Simulation summary

Compound; Symmetry; Case; Theory; Remark; Result
amorphous InGaZnO₄ surface with OH at an areal density of 6.9 nm⁻²; -; Si atom (bonded to 3 H and N, and to O of the surface) of intact adsorbed SiH3(NMe2), surface coverage 0.86 nm⁻²; r2SCAN+rVV10; "one small patch, and a learned potential made the glass; the surface is metastable, as it has a lower form; partly dissociated, with a bond stretched by over 18%"; "shortest bond length Si-H 1.49 Å; longest bond length Si-H 1.55 Å; bond length Si-N 2.07 Å; bond length Si-O (to the surface) 1.72 Å; height above the adsorbate-free surface's top heavy atom 0.1 Å"
amorphous In-Zn oxide (In:Zn = 1:1); -; "O atom (bonded to 4 Zn; 3.46 Å from the defect) at interstitial H (charge -1; as a hydroxyl; nearest metals Zn at 2.7 Å, In at 2.7 Å, In at 2.8 Å, Zn at 2.8 Å and In at 3.0 Å)"; HSE06 on r2SCAN geometries; "such values missed their lab check; a learned potential made the glass; it may ionize in a larger cell; metals trap two of the electrons, and in HSE06 such forms are almost never as stable as charge +1; includes a lasting rearrangement of the glass"; quadrupole coupling C_Q of ¹⁷O -2.13 MHz
Mo(C5H7O2)3 adsorbed on the (110) facet of Mo; -; acac: acetylacetonate; detailed balance with unit sticking on RPBE//rev-vdW-DF2; the same calculation in rev-vdW-DF2 missed its lab check on binding energies; "log10 of the desorption rate constant in s⁻¹ (200 °C) 1.3; log10 of the desorption rate constant in s⁻¹ (300 °C) 5.4; log10 of the desorption rate constant in s⁻¹ (400 °C) 8.1"
α-quartz SiO2; P3221; Y on Si's site, charge +1, spin 1, about C1 symmetry, nucleus: O with 1 Si at 1.59 Å and 1 Y at 2.06 Å, 2.59 Å from the atom with the most spin; PBEsol on HSE06 geometries; a lower, rearranged state exists; "isotropic ¹⁷O hyperfine coupling a -22.7 MHz; axial ¹⁷O hyperfine coupling b (A∥ = a + 2b) -9.84 MHz; quadrupole coupling eQVzz/h of ¹⁷O -2.82 MHz; net spin on the atom (in its Voronoi cell) 0.133 electrons"
gaseous Ta(NtBu)F⁻; -; doublet, anion of: (tert-butylimido)fluorotantalum; ωB97X-D3(BJ); -; "Hirshfeld charge on the Ta atom -0.06 e; Hirshfeld charge on the tert-butylimido ligand -0.58 e; Hirshfeld charge on the F atom -0.36 e; Hirshfeld spin population on the Ta atom 1.02; Hirshfeld spin population on the tert-butylimido ligand -0.02; Hirshfeld spin population on the F atom 0.01"
amorphous oxide of In and Zn in the atomic ratio 1:5; -; O atom (bonded to 2 In and 2 Zn at 1.97 to 2.23 Å), pristine structure from quench run 1; HSE06 on r2SCAN geometries; "such values missed their lab check; a learned potential made the glass"; quadrupole coupling C_Q of ¹⁷O -1.81 MHz
wurtzite GaN; P6₃mc, No. 186; Fe_Ga center, neutral charge state, spin moment 5 μB, defect density 1×10²⁰ cm⁻³, orientationally averaged; HSE06 (partly with r2SCAN force constants) + T-matrix and Boltzmann transport; "the same calculation in r2SCAN missed its lab check; leaves out scattering by the defect's spin or reorientation"; "reduction of the lattice thermal conductivity at 300 K 8.2 %; added thermal resistivity at 300 K 0.38 m K/kW"
a single Ru adatom on Ta(110) with Ga in a quarter of its top layer; -; -; r2SCAN+rVV10; the added element's arrangement is assumed; energy change on exchange with a surface atom -0.812 eV
bare Rh(111) surface; -; "reaction BuSH → C4H9S* + H* (by C-H scission; BuSH = butanethiol), in-plane cell area 0.99 nm², pressure of the gas 10 Pa"; transition-state theory on r2SCAN+rVV10; "this method missed its lab check on sticking probabilities; a lower path may exist; assumes that the H is carried off; r2SCAN+rVV10's magnetism here may be an artefact; with estimated vibrations"; "log10 of the net rate per site in s⁻¹, ignoring competing reactions (150 °C) 4.4; log10 of the net rate per site in s⁻¹, ignoring competing reactions (250 °C) 4.4; log10 of the net rate per site in s⁻¹, ignoring competing reactions (350 °C) 4.3; log10 of the net rate per site in s⁻¹, ignoring competing reactions (450 °C) 4.3"
gas-phase reaction TiCl3(O2CH) → TiCl3 + O2CH; -; -; r2SCAN-D4//PBE0-D3(BJ); not checked against measurements; bond dissociation enthalpy at 298 K 377.5 kJ/mol
amorphous In-Ga oxide (In:Ga = 1:5); -; "Ga atom (bonded to 5 O; 3.79 Å from the defect) at an O vacancy (charge +2; the missing O was bonded to 3 Ga; nearest metals Ga at 2.1 Å, Ga at 2.6 Å, Ga at 2.7 Å, Ga at 3.1 Å and Ga at 3.4 Å)"; DFT-r2SCAN; "such values missed their lab check; a learned potential made the glass; includes a lasting rearrangement of the glass"; "quadrupole coupling C_Q of ⁷¹Ga -12.7 MHz; field-gradient asymmetry η 0.67"
SiICH₂CHCH₂ adsorbate on CoSi₂(111), Si-terminated; -; -; rev-vdW-DF2; -; "shortest bond from adsorbate C to surface Si 1.96 Å; shortest bond from adsorbate C to surface Co 2.21 Å; shortest bond from adsorbate Si to surface Co 2.24 Å; shortest bond from adsorbate Si to surface Si 2.37 Å; longest C-C bond length within the adsorbate 1.55 Å; C-Si bond length within the adsorbate 1.91 Å"
bare Cu(111); -; ordered monolayer of the carboxylic acid C11H5F17O2 (R-COOH → RCOO* + ½ H2, R = 1H,1H,2H,2H-perfluorodecyl); BEEF-vdW on rev-vdW-DF2 geometries; this kind of calculation missed its lab check; packing density with the lowest energy per molecule (out of 2.6, 3.04 and 3.64) 3.64 molecules/nm²
the gas-phase dissociation LaMe2(OH) → LaMe(OH) + CH3; -; -; CCSD(T)//ωB97X-D3(BJ); not checked against measurements; bond dissociation energy at 0 K 2.58 eV
the gas-phase dissociative electron attachment e⁻ + Si(SiMe3)F2 → Si(SiMe3)F⁻ + F; -; -; r2SCAN-D4//ωB97X-D3(BJ); not checked against measurements; thermochemical threshold energy at 0 K 4.52 eV
initially bare rutile TiO₂(110) surface at HCl coverage of 3.5 nm⁻²; -; 1.15 nm² slab cell; r2SCAN+rVV10; "a rebuilt layer, which a real surface needn't reach; from a provisional projection; sensitive to the slab's thickness"; "mean H-O ICOHP (added H bonded to 1 O) -8.96 eV; mean H-O bond order ICOBI (added H bonded to 1 O) 0.72"
the reaction COH* → CO* + H* on Al/Ni-terminated NiAl(110); -; -; optB88-vdW//rev-vdW-DF2; not checked against measurements; reaction energy (each species adsorbed separately) -1.05 eV
cubic BN; F4̄3m, No. 216; V_B–Hᵢ, charge -2, atom: N with 3 B at 1.47 to 1.48 Å, 1.7 Å from the defect; HSE06 ΔSCF on r2SCAN geometries; such values missed their lab check; core-level N 1s binding-energy shift (relative to the perfect crystal) -3.54 eV
reaction CH₂CHC(O)CHC* + O* → CHCHC(O)CHC* + OH* on the Ru(0001) surface; -; -; harmonic transition-state theory on optB88-vdW//rev-vdW-DF2; the same calculation in rev-vdW-DF2 missed its lab check on barriers; "log10 of the forward rate constant in s⁻¹ (200 °C, per site at unit coverages) -4.3; log10 of the forward rate constant in s⁻¹ (300 °C, per site at unit coverages) -1.3; log10 of the forward rate constant in s⁻¹ (400 °C, per site at unit coverages) 0.9; log10 of the backward rate constant in s⁻¹ (300 °C, per site at unit coverages) 3.3"
amorphous Si₃N₄ surface with 4.3 NH₂ nm⁻² and 4.3 NH nm⁻²; -; "reaction [C4H10N]H* + Ru(EtCp)2 → [C4H10N]Ru(EtCp)* + EtCpH (Ru(EtCp)2 = bis(ethylcyclopentadienyl)ruthenium) at a full inhibitor layer of butylamine (bound by BuNH2 → C4H11N*; 1.7 per nm²), in-plane cell area 1.16 nm², pressure of the gas 10 Pa"; transition-state theory on r2SCAN+rVV10; "not checked against measurements; a spectator ligand has slipped on or left its metal; an unconfirmed saddle; its edge-sharing tetrahedra may be unusually reactive; one patch of a glass that a learned potential made; other bonds change too; the slab has a lower form; with estimated vibrations"; "log10 of the prefactor of the reaction from the adsorbed state in s⁻¹ (250 °C) 12.9; log10 of the rate constant of the reaction from the adsorbed state in s⁻¹ (250 °C) -19.6"
aqueous oxidation of the Si-Si bond of Si(OSiH3)(SiH3)(OH)-SiH3 (a cluster model of silicon with oxygen) by HO2⁻; -; 3 additional explicit water molecules, 1 M etchant, stepwise oxidation; ωB97M-V/SMD//B3LYP-D4; this method missed its lab check; "Gibbs energy barrier at 25 °C (largest rise from the reactants or any minimum reached first) 29.3 kJ/mol; log10 of the Eyring rate per bond in s⁻¹ (25 °C, 1 mol/L of etchant) 7.7"
the gas-phase reaction AlHF2 → AlF2 + H; -; -; ωB97M-V//PBE0-D3(BJ); not checked against measurements; reaction enthalpy at 298 K 365.7 kJ/mol
InAl7N8; Cm; Er on Al's site, an ordered alloy, on the 2a site with 4 N neighbours at a mean 1.91 Å; DD-RSH-CAM; -; emission width at 300 K (electron capture at charge +1) 0.53 eV
orthorhombic BaIn intermetallic; Cmcm, No. 63; r2SCAN-relaxed structure, c < a < b; r2SCAN + Boltzmann transport with a constant relaxation time; "this method missed its lab check on Hall coefficients for a constant mean free path; the mean Hall coefficient's sign depends on the scattering that is assumed"; "ordinary weak-field Hall coefficient at 295 K (negative if electron-like) (field along a) -10.6 ×10⁻¹⁰ m³/C; ordinary weak-field Hall coefficient at 295 K (negative if electron-like) (field along b) 1.32 ×10⁻¹⁰ m³/C; ordinary weak-field Hall coefficient at 295 K (negative if electron-like) (field along c) -19.5 ×10⁻¹⁰ m³/C; ordinary weak-field Hall coefficient at 295 K (negative if electron-like) (averaged over directions) -9.60 ×10⁻¹⁰ m³/C"